First-principles data

β-Ge3N4 [P63/m] (started as P63/m) was studied in PBE+D3(BJ), where its total-energy difference E − E_I-43d equals -39.42 meV per atom.
Within LAK, β-Si3N4 (remark: doubtful: it includes the strain energy of another functional's geometry) is found to have a total-energy difference E − E_I-43d of -115.0 meV per atom.